Computed values

[HSE06 hybrid DFT] Cs2CuBrCl6 in I4/mmm, +4.5% shear strain between [001] and [100]: calculated smallest direct gap = 1.556 eV, hole mass (harmonic mean over directions) = 1.018 m_e, energy relative to the unstrained cell = 0.060 meV/atom, shear stress = 0.066 GPa
[DD-PBE0] KInBr3 in R-3: calculated smallest direct gap = 3.147 eV
[HSE06 hybrid DFT] MgZn3Hg2Te6 in C2, +0.8% biaxial strain in the (001) plane: calculated smallest direct gap = 1.414 eV, energy relative to the unstrained cell = 0.606 meV/atom, mean in-plane stress, positive in tension = 0.405 GPa
[DFT-LDA] ordered PbS0.75Se0.25 in Amm2: calculated smallest direct gap = 0.893 eV
[rev-vdW-DF2] H2ZnF4 in C2/m: calculated smallest direct gap = 4.445 eV
[evGW0@r2SCAN] tetragonal BaWO4, -2.4% uniaxial strain along [001]: calculated smallest direct gap = 7.573 eV
[HSE06 hybrid DFT] AgAlSiTe4 in I-4, +0.8% uniaxial strain along [001]: calculated smallest direct gap = 2.465 eV, hole mass (harmonic mean over directions) = 0.338 m_e, energy relative to the unstrained cell = 0.173 meV/atom, uniaxial stress, positive in tension = 0.222 GPa
[DFT (PBEsol)] C54 RuAl2, +1.2% uniaxial strain along [010] (remark: doubtful: the gap is so narrow that the bands may be crossed or inverted): calculated smallest direct gap = 1.216 eV